vdW-DF3-opt1 gives RbNa2As in Fm-3m a hole mass (harmonic mean over directions) of 0.173 m_e, a shear modulus (Hill average) of 12.29 GPa, a Young's modulus (Hill average) of 31.26 GPa, an elastic constant C11 of 42.06 GPa and an elastic constant C12 of 13.17 GPa.
r2SCAN meta-GGA gives Ga3AlAs3Sb in R3m a hole mass (harmonic mean over directions) of 0.128 m_e.
DFT-LDA gives Ba4N2FCl in R-3m a hole mass (harmonic mean over directions) of 2.465 m_e.
optB86b-vdW predicts that Rb2PdCd2Cl8 in C2/m (remark: doubtful) has a hole mass (harmonic mean over directions) of 3.592 m_e.
DFT (PBEsol) predicts that Sr4O2SBr2 in C2/m (remark: doubtful) has a hole mass (harmonic mean over directions) of 1.161 m_e.
r2SCAN+D3(BJ) predicts that BaSr3Mg2P4 in Cm has a hole mass (harmonic mean over directions) of 0.605 m_e.
MS0 predicts that FrGe2F5 in I4/mmm has a hole mass (harmonic mean over directions) of 0.536 m_e.
N12 gives Lu3AuO6 in P-1 a hole mass (harmonic mean over directions) of 1.804 m_e.
DFT (PBEsol) gives TaNbBi2O10 in Amm2 (remark: doubtful) a hole mass (harmonic mean over directions) of 2.865 m_e.
TASK gives BaSrPb2O6 in I-42m a hole mass (harmonic mean over directions) of 0.629 m_e.
DFT (PBEsol) gives SrZnO2 in Cmcm (remark: doubtful) a hole mass (harmonic mean over directions) of 1.084 m_e.
DFT-LDA gives TiSi3C4 in P3m1 a hole mass (harmonic mean over directions) of 0.738 m_e.